DFT results

In2Ga5P7 (space group R3m), +1.5% biaxial strain in the (0001) plane by DFT-PBE => effective mass of electrons 0.07 m₀